DFT results

## hexagonal Ta3InC2 (space group P63/mmc)
r2SCAN results
permittivity at 633 nm (ε1): 14
permittivity at 633 nm (ε2): 26